DFT results

tetragonal ordered Mg₀.₂Cd₀.₈Te in I4̄m2, #119 / perturbation theory (r²SCAN) / optical dielectric constant (AMSET input) 6.9
monoclinic AgSi₂P₃ in Cc, #9, temperature: 600, bands: hse06, carriers: electrons, doping: 19 / perturbation theory (r²SCAN) / optical dielectric constant (AMSET input) 12.7
monoclinic ZnTeO₄ in P2/c, #13 / perturbation theory (r²SCAN) / optical dielectric constant (AMSET input) 4.3